Computed values

Formula; Symmetry; System; Method; Result
ordered Sn0.375Ge0.625; P3m1; +0.5% biaxial strain parallel to (0001); PET-OMat-S (machine-learned potential); "E_strained − E_unstrained 0.490 meV/atom; mean in-plane stress (negative in compression) 0.553 GPa"
LiPt6Mg; P4/mmm; -; DFT (PBEsol); atomic volume 14.5 Å^3/atom